r2SCAN+rVV10 run on SrMgSe2 (R-3m) finished: isochoric specific heat at 298 K = 0.354 J/(g K)
r2SCAN+rVV10 run on SrYAgSe3 (P21/m) finished: isochoric specific heat at 298 K = 0.278 J/(g K)
DFT (r2SCAN) run on K2RhF6 (P-3m1, no. 164) finished: isochoric specific heat at 298 K = 0.660 J/(g K)
DFT (r2SCAN) run on NaGaO2 (R-3m) finished: isochoric specific heat at 298 K = 0.631 J/(g K)